DFT results

Task: estimate the r2SCAN+rVV10 result for the HfN(100)/Mg2Ge(111) interface (remark: this method failed a lab check: work of separation).
Answer: work of interfacial separation 1.07 J/m^2